Task: estimate the scalar-relativistic CCSD(T) result for an isolated Si⁰–As⁰ atom pair (most stable electronic state found, E = 0 for the dissociated atoms) (remark: not checked against measurements).
Answer: two-body interaction energy at 1.8 Å separation -1.685 eV and two-body interaction energy at 2 Å separation -2.927 eV

Q: What does r2SCAN+rVV10 give for Cu adatom on free-standing graphene with a divacancy (at the site where it adsorbs)?
A: The Bader charge of Cu is 0.79 e and the nearest-neighbour Cu–C distance is 1.89 Å.

Q: What does ωB97M-V/SMD//B3LYP-D4 give for the intermediate in the aqueous cleavage of the Si-H bond of Si(GeH3)(SiH3)2-H (a cluster model of SiGe) by HF (3 further explicit waters, etchant at 1 mol/L, associative path; at this point: adduct)?
A: The Wiberg bond index of the Si–H bond to the leaving group is 0.90, the IAO atomic charge at the Si centre is 0.42 e, the IAO charge q(H) of the leaving atom is -0.15 e and the Wiberg bond index of the newly formed Si–F bond is 0.30.

Task: estimate the r2SCAN+rVV10 result for wurtzite Zn0.67Mg0.33O with Li on 8.33% of the cation sites and compensating vacancies on 4.17% of the O sites (zero stress, single Zn28Mg16Li4O46 SQS, monodomain state).
Answer: piezoelectric tensor component e33 at fixed internal coordinates -0.39 C m⁻², e33 (internal-strain contribution) 1.85 C m⁻² and clamped-ion elastic constant C33 269 GPa

Q: What does PBEsol on HSE06 geometries give for the vacancy–N complex (v_O–N_O) in zircon-type HfSiO4 (charge +2, spin 1/2, about Cs symmetry, nucleus: N with 1 Si at 1.77 Å and 2 Hf at 2.20 to 2.26 Å, part of the defect and with the most spin)?
A: The a_iso(¹⁴N) is 19.4 MHz, the nitrogen-14 anisotropic hyperfine parameter (A∥ − a)/2 is 35.7 MHz, the ¹⁴N NQCC is 4.83 MHz and the site spin magnetisation (Voronoi-cell integration) is 0.789 electrons.

Q: What does r2SCAN meta-GGA give for the O self-interstitial in alpha-Al2O3 (R-3c) (total magnetic moment 2 μB for q = +2 and 1 μB for q = +1) (remark: the same atoms are lower as another defect; the spin is unsure; one charge would lose its carrier to a band)?
A: The ΔQ (+2/+1) is 1.20 amu^½ Å and the largest atomic displacement between the +2 and +1 charge states is 0.16 Å.

Task: estimate the r2SCAN meta-GGA result for an O atom (bonded to 1 Ga and 3 Zn; 2.62 Å from the defect) at interstitial H (charge +1; as a hydroxyl; nearest metals Ga at 2.3 Å, Ga at 2.4 Å, Zn at 2.6 Å, Zn at 2.6 Å and Ga at 2.9 Å) in amorphous InGaZnO4 (remark: such values missed their lab check; a learned potential made the glass).
Answer: ¹⁷O quadrupole coupling C_Q (eQV_zz/h) -2.51 MHz and EFG tensor asymmetry 0.57

Task: estimate the LAK ΔSCF on r2SCAN geometries result for an N atom (bonded to 6 Ti at 1.97 to 2.55 Å; 2.2 Å from the defect's centre; 1.9 Å into the electrode from the electrode's outer plane) at interstitial O (3.2 Å into the electrode from the electrode's outer plane) in a stack of amorphous Al2O3 between TiN(001) electrodes with 5.2 more O per nm² (remark: atoms' shifts narrowly missed their lab check; one small model of the interface; the stack has a lower, rebuilt form).
Answer: N 1s core-level shift relative to the same atom in the defect-free structure -0.77 eV